DFT results

r2SCAN meta-GGA run on monoclinic Cd3Hg2ZnTe6 (Cm, No. 8), -1.5% equibiaxial strain in (001) finished: energy relative to the unstrained cell = 3.598 meV/atom, mean in-plane stress, positive in tension = -1.061 GPa
DFT (PBEsol) run on trigonal CsRbPdC2 (P3m1, No. 156) (remark: doubtful) finished: hole mass (harmonic mean over directions) = 0.584 m_e